Calculated properties

crystal  case  theory  remark  result
Ge-Ge scission by OH⁻(aq) (Ge model cluster: GeH2(GeH3)-GeH3)  1 additional explicit water molecule(s), etchant 1 mol/L, direct mechanism without adduct  LC-ωPBE-D3(BJ)/SMD//B3LYP-D4  this method missed its lab check; no saddle was found, so a constrained structure stands in for it; with so few waters the separated reactants lie too high, so the etchant seems too reactive  Gibbs free energy change from the isolated reactants to the first transition state, where the germanium–oxygen bond forms and the germanium–germanium bond breaks, at 25 °C 81.0 kJ/mol
water-induced splitting of the Si–N linkage of SiF3-N(SiH3)2 (a molecular model of silicon nitride) in aqueous media  1 extra explicit H2O, pure water, associative mechanism  ωB97M-V/C-PCM//B3LYP-D4  this method missed its lab check; the vibrations don't confirm a saddle  Gibbs energy of activation Δ‡G for TS1 measured from the isolated reactants (formation of the Si-O bond, 25 °C) 25.0 kJ/mol
Si(SiH3)2F-H + CH3COOOH + HF reaction in water oxidizing the Si-H bond (silicon cluster model)  stepwise oxidation mechanism, with 3 additional explicit waters, etchant as a preformed complex at 1 M  ωB97M-V/C-PCM//B3LYP-D4  this method missed its lab check; in ωB97M-V/SMD it lies below a neighboring minimum, so is no barrier from that side  ΔG at 25 °C from the separated reactants to the first transition state (Si–O bond formation with hydrogen transfer) 42.2 kJ/mol
aqueous In–P oxidation reaction between H2O2 and the In(OH)2(H2O)–PH2 molecular cluster model of InP  extra explicit H2O: 4, etchant: 1 mol/L, reaction type: multistep oxidation  ωB97M-V/C-PCM//B3LYP-D4  this method missed its lab check; probably too high, as this functional overestimates saddles with a long O-O bond; includes the metal's uptake of water; the metal may hold too few waters  Gibbs free energy of TS1 relative to the separated reactants (P-O formation, O-O cleavage, 2 H transfers) at 25 °C 90.5 kJ/mol
Si-N bond breaking by H2O in the water-solvated SiF3-NHCH3 cluster model of SiCN  extra explicit H2O: 3, medium: pure water, mechanism: associative  r2SCAN-D4/SMD//B3LYP-D4  this method missed its lab check; in ωB97M-V/SMD it lies below a neighboring minimum, so is no barrier from that side  Gibbs energy of activation Δ‡G for TS1 measured from the isolated reactants (formation of the Si-O bond, 25 °C) 22.2 kJ/mol; free energy at 25 °C of the third activated complex (2 hydrogen transfers) with the separated reactants taken as zero -2.2 kJ/mol
the aqueous cleavage of the Si-C bond of SiF3-CH2Cl (a cluster model of a low-k film, as made or after a plasma) by water  3 further explicit waters, in pure water, associative path  r2SCAN-D4/SMD//B3LYP-D4  this method missed its lab check; no saddle was found, so a constrained structure stands in for it  Gibbs energy of activation Δ‡G for TS1 measured from the isolated reactants (formation of the Si-O bond, 25 °C) 20.0 kJ/mol
HF2⁻ attack on a SiF3-NHCH3 cluster representing SiCN with Si–N bond rupture in aqueous medium  associative pathway, 3 additional explicit waters, etchant concentration 1 mol/L  ωB97M-V/C-PCM//B3LYP-D4  this method missed its lab check; no saddle was found, so a constrained structure stands in for it; in ωB97M-V/SMD it lies below a neighboring minimum, so is no barrier from that side  Gibbs energy of activation Δ‡G for TS1 measured from the isolated reactants (formation of the Si-F bond, 25 °C) 34.7 kJ/mol
the aqueous oxidation of the Si-Si bond of SiH(OH)-SiH2 in the ring SiH(OH)(SiH2)5 (a cluster model of amorphous silicon) by peracetic acid  3 further explicit waters, etchant at 1 mol/L, multistep oxidation  ωB97M-V/C-PCM//B3LYP-D4  this method missed its lab check; in ωB97M-V/SMD it lies below a neighboring minimum, so is no barrier from that side  free energy of TS1 with respect to the isolated reactants at 25 °C (Si–O formation with 2 H transfers) 75.8 kJ/mol
aqueous In–N oxidation reaction between Br2 and the InCl2(H2O)–NH2 molecular cluster model of InN  extra explicit H2O: 3, etchant: 1 mol/L, reaction type: multistep oxidation  LC-ωPBE-D3(BJ)/SMD//B3LYP-D4  this method missed its lab check; no saddle was found, so a constrained structure stands in for it; includes the metal's uptake of water; the metal may hold too few waters  Gibbs energy of activation Δ‡G for TS1 measured from the isolated reactants (formation of the N-Br bond, 25 °C) 72.5 kJ/mol; Gibbs free energy ΔG at 25 °C of the second transition state, in which the Br–Br bond breaks, referenced to infinitely separated reactants 12.7 kJ/mol
the aqueous oxidation of the Si-Si bond of SiF3-SiH2BH3⁻ (a cluster model of boron-doped silicon) by H2O2  3 further explicit waters, etchant at 1 mol/L, multistep oxidation  LC-ωPBE-D3(BJ)/SMD//B3LYP-D4  this method missed its lab check; in ωB97M-V/SMD it lies below a neighboring minimum, so is no barrier from that side  ΔG at 25 °C from the separated reactants to the first transition state (Si–O bond formation with hydrogen transfer) 51.3 kJ/mol
Si–Cl bond-breaking reaction of Si(SiH3)3–Cl, a cluster model for Si following halogen-based etching, with HF2⁻(aq)  associative pathway, 2 additional explicit waters, etchant concentration 1 mol/L  ωB97M-V/C-PCM//B3LYP-D4  this method missed its lab check; in ωB97M-V/SMD it lies below a neighboring minimum, so is no barrier from that side  Gibbs energy of activation Δ‡G for TS1 measured from the isolated reactants (formation of the Si-F bond, 25 °C) 15.4 kJ/mol
OH⁻-induced Si-Si cleavage of Si(OSiH3)(SiH3)2-SiH3 in water (a cluster model of the Si side of the Si/native oxide interface)  associative pathway, 3 additional explicit waters, etchant concentration 1 mol/L  LC-ωPBE-D3(BJ)/SMD//B3LYP-D4  this method missed its lab check  ΔG at 25 °C from the separated reactants to the first transition state (Si–O bond formation with hydrogen transfer) 35.6 kJ/mol; Gibbs free energy ΔG at 25 °C of the second transition state, in which the Si–Si bond breaks, referenced to infinitely separated reactants 41.8 kJ/mol
Ge–N bond breaking by acid (H3O⁺) hydrolysis at an oxidized germanium nitride surface in water (cluster model: GeF3-NHGe(OH)3)  associative pathway, 3 additional explicit waters, etchant concentration 1 mol/L  ωB97M-V/C-PCM//B3LYP-D4  this method missed its lab check; in ωB97M-V/SMD it lies below a neighboring minimum, so is no barrier from that side; probably too high, as the hydronium must stay beside the bond  Gibbs energy of activation Δ‡G for TS1 measured from the isolated reactants (formation of the Ge-O bond, 25 °C) 40.8 kJ/mol; ΔG(TS3, H transfer) vs. separated reactants at 25 °C 18.9 kJ/mol
HF2⁻ attack on a SiF3-OSiH3 cluster representing SiO2 with Si–O bond rupture in aqueous medium  without additional explicit water molecules, etchant 1 mol L⁻¹, associative route  LC-ωPBE-D3(BJ)/SMD//B3LYP-D4  this method missed its lab check; no saddle was found, so a constrained structure stands in for it; with so few waters the separated reactants lie too high, so the etchant seems too reactive  Gibbs energy of activation Δ‡G for TS1 measured from the isolated reactants (formation of the Si-F bond, 25 °C) 22.9 kJ/mol
the aqueous cleavage of the Si-Sb bond of SiF3-SbH2 (a cluster model of antimony-doped silicon) by F⁻  3 further explicit waters, etchant at 1 mol/L, associative path  PBE0-D3(BJ)/SMD//B3LYP-D4  this method missed its lab check; no saddle was found, so a constrained structure stands in for it  Gibbs energy of activation Δ‡G for TS1 measured from the isolated reactants (formation of the Si-F bond, 25 °C) 36.0 kJ/mol
the aqueous cleavage of the Si-Sb bond of SiH2(OH)-SbH2 (a cluster model of antimony-doped silicon) by F⁻ with NH4⁺  3 further explicit waters, etchant at 1 mol/L, its parts already together, associative path  LC-ωPBE-D3(BJ)/SMD//B3LYP-D4  this method missed its lab check; the vibrations don't confirm a saddle  Gibbs energy of activation Δ‡G for TS1 measured from the isolated reactants (formation of the Si-F bond, 25 °C) 40.2 kJ/mol
the aqueous cleavage of the In-As bond of In(OH)2(H2O)-AsH2 (a cluster model of InAs) by HF  4 further explicit waters, etchant at 1 mol/L, a path on which the metal first binds the new group  ωB97M-V/SMD//B3LYP-D4  this method missed its lab check; no saddle was found, so a constrained structure stands in for it; includes the metal's uptake of water; the metal may hold too few waters  Gibbs energy of activation Δ‡G for TS1 measured from the isolated reactants (formation of the In-F bond, 25 °C) 15.7 kJ/mol
cleavage of the Ge–Ge bond in Ge(GeH3)(OH)2-GeH3 (Ge cluster model) by HF in aqueous solution  associative pathway, 4 additional explicit waters, etchant concentration 1 mol/L  r2SCAN-D4/SMD//B3LYP-D4  this method missed its lab check; in ωB97M-V/SMD it lies below a neighboring minimum, so is no barrier from that side  free energy of TS1 with respect to the isolated reactants at 25 °C (Ge–F formation with 2 H transfers) 37.4 kJ/mol; ΔG(TS3, H transfer) vs. separated reactants at 25 °C 106.9 kJ/mol
the aqueous cleavage of the Si-Si bond of SiH2-Si on an edge of a ten-atom cage cut from silicon and capped with H, as on a (100) face (a cluster model of silicon) by HF  3 further explicit waters, etchant at 1 mol/L, associative path  ωB97M-V/C-PCM//B3LYP-D4  this method missed its lab check; in ωB97M-V/SMD it lies below a neighboring minimum, so is no barrier from that side  free energy of TS1 with respect to the isolated reactants at 25 °C (Si–F formation with 2 H transfers) 91.2 kJ/mol; ΔG(TS3, H transfer) vs. separated reactants at 25 °C 99.4 kJ/mol
aqueous cleavage of the Ge-O bond of Ge(GeH3)3-OH (a cluster model of germanium) by OH⁻  associative pathway, 3 additional explicit waters, etchant concentration 1 mol/L  ωB97M-V/SMD//B3LYP-D4  this method missed its lab check; no saddle was found, so a constrained structure stands in for it  Gibbs energy of activation Δ‡G for TS1 measured from the isolated reactants (formation of the Ge-O bond, 25 °C) 36.6 kJ/mol
Si-O bond breaking by H2O in the water-solvated Si(GeH3)3-OH cluster model of SiGe  extra explicit H2O: 3, medium: pure water, mechanism: associative  ωB97M-V/SMD//B3LYP-D4  this method missed its lab check; in ωB97M-V/SMD it lies below a neighboring minimum, so is no barrier from that side; the vibrations don't confirm a saddle  ΔG at 25 °C from the separated reactants to the first transition state (Si–O bond formation with hydrogen transfer) 83.8 kJ/mol
Si–N scission of a water-solvated silicon nitride cluster (Si(NH2)2F-N(SiH3)2) by H3PO4 in combination with the H3O⁺ cation  with 3 extra water molecules treated explicitly, 1 mol L⁻¹ preassembled etchant, via an associative pathway  PBE0-D3(BJ)/SMD//B3LYP-D4  this method missed its lab check; no saddle was found, so a constrained structure stands in for it  Gibbs energy of activation Δ‡G for TS1 measured from the isolated reactants (formation of the Si-O bond, 25 °C) -1.4 kJ/mol; free energy of the Si–O bond-forming transition state TS3 relative to the isolated reactants at 25 °C -56.7 kJ/mol
water attack on the Si-O bond of Si(CH2OH)(OH)2-OSiH3 that cleaves it with H3PO4 assistance, in aqueous solution (cluster model of a low-k dielectric or silane monolayer)  associative pathway, 3 additional explicit waters, etchant concentration 1 mol/L  ωB97M-V/SMD//B3LYP-D4  this method missed its lab check; in ωB97M-V/SMD it lies below a neighboring minimum, so is no barrier from that side; a structure keeps a stray imaginary mode  ΔG at 25 °C from the separated reactants to the first transition state (Si–O bond formation with hydrogen transfer) 69.0 kJ/mol
aqueous oxidation of the Si-Si bond of SiF3-SiH2BH3⁻ (a cluster model of boron-doped silicon) by HO2⁻  extra explicit H2O: 3, etchant: 1 mol/L, reaction type: multistep oxidation  DLPNO-CCSD(T)/CBS//B3LYP-D4 plus ωB97M-V/SMD solvation  this method missed its lab check; no saddle was found, so a constrained structure stands in for it; continuum solvation is poor at so high a charge  Gibbs energy of activation Δ‡G for TS1 measured from the isolated reactants (formation of the Si-O bond, 25 °C) 28.6 kJ/mol
H3O⁺-mediated Si–C bond hydrolysis in Si(OH)3–CH3 (low-k SiCOH cluster model) in aqueous solution  without additional explicit water molecules, etchant 1 mol L⁻¹, direct path (no adduct)  DLPNO-CCSD(T)/CBS//B3LYP-D4 plus ωB97M-V/SMD solvation  this method missed its lab check; with so few waters the separated reactants lie too high, so the etchant seems too reactive  Gibbs free energy change from the isolated reactants to the first transition state, which involves hydrogen transfer, at 25 °C 132.0 kJ/mol; relative Gibbs energy of the intermediate (bond unbroken, 25 °C, separated reactants = 0) 107.2 kJ/mol; Gibbs energy of the second transition state relative to the separated reactants (Si-O forms and Si-C breaks, 25 °C) 121.8 kJ/mol; relative free energy of the product complex (PC) at 25 °C, with the sum of the isolated reactants set to zero -38.4 kJ/mol
solution-phase Si-Si bond oxidation of Si(SiH3)2F-SiH3 (Si cluster model, oxidizer: H2SO5, solvent: water)  stepwise oxidation mechanism, with 3 additional explicit waters, etchant as a preformed complex at 1 M  PBE0-D3(BJ)/SMD//B3LYP-D4  this method missed its lab check; the vibrations don't confirm a saddle  ΔG at 25 °C from the separated reactants to the first transition state (Si–O bond formation with hydrogen transfer) 91.0 kJ/mol
aqueous oxidation of the Si-Si bond of SiF3-SiH2PH2 (a cluster model of phosphorus-doped silicon) by HO2⁻  extra explicit H2O: 3, etchant: 1 mol/L, reaction type: multistep oxidation  ωB97M-V/C-PCM//B3LYP-D4  this method missed its lab check; no saddle was found, so a constrained structure stands in for it  Gibbs energy of activation Δ‡G for TS1 measured from the isolated reactants (formation of the Si-O bond, 25 °C) 25.4 kJ/mol
Si-H bond breaking by aqueous HF2⁻ etchant on silicon (SiH(SiH3)F-H cluster model)  associative pathway, 3 additional explicit waters, etchant concentration 1 mol/L  ωB97M-V/SMD//B3LYP-D4  this method missed its lab check; no saddle was found, so a constrained structure stands in for it  Gibbs energy of activation Δ‡G for TS1 measured from the isolated reactants (formation of the Si-F bond, 25 °C) 28.5 kJ/mol
scission by aqueous HF2⁻ of the Ge–N bond in a GeF3-NH2 cluster modeling the oxidized surface of germanium nitride  associative pathway, 3 additional explicit waters, etchant concentration 1 mol/L  ωB97M-V/C-PCM//B3LYP-D4  this method missed its lab check; no saddle was found, so a constrained structure stands in for it  Gibbs energy of activation Δ‡G for TS1 measured from the isolated reactants (formation of the Ge-O bond, 25 °C) 32.7 kJ/mol
aqueous In–P oxidation reaction between Br2 and the InCl2(H2O)–PH2 molecular cluster model of InP  extra explicit H2O: 3, etchant: 1 mol/L, reaction type: multistep oxidation  r2SCAN-D4/SMD//B3LYP-D4  this method missed its lab check; no saddle was found, so a constrained structure stands in for it; includes the metal's uptake of water; the metal may hold too few waters  ΔG_rel of the first saddle point vs. separated reactants, new P-Br bond with Br-Br breaking, 25 °C 18.7 kJ/mol
the aqueous cleavage of the In-P bond of InCl2(H2O)-PH2 (a cluster model of InP) by HF  3 further explicit waters, etchant at 1 mol/L, a path on which the metal first binds the new group  ωB97M-V/SMD//B3LYP-D4  this method missed its lab check; includes the metal's uptake of water; the metal may hold too few waters  Gibbs free energy change from the isolated reactants to the first transition state, which involves hydrogen transfer, at 25 °C 61.0 kJ/mol; G(INT1) − G(separated reactants), intact bond, metal with no new group other than water, 25 °C 8.3 kJ/mol
the aqueous cleavage of the Si-Si bond of SiH(OH)2-SiH3 (a cluster model of silicon) by water (helped by NH3)  3 further explicit waters, etchant at 1 mol/L, associative path  DLPNO-CCSD(T)/CBS//B3LYP-D4 plus ωB97M-V/SMD solvation  this method missed its lab check; in ωB97M-V/SMD it lies below a neighboring minimum, so is no barrier from that side  Gibbs energy of activation Δ‡G for TS1 measured from the isolated reactants (formation of the Si-O bond, 25 °C) 49.8 kJ/mol; Gibbs free energy change from the isolated reactants to the second transition state (hydrogen transfer) at 25 °C 57.8 kJ/mol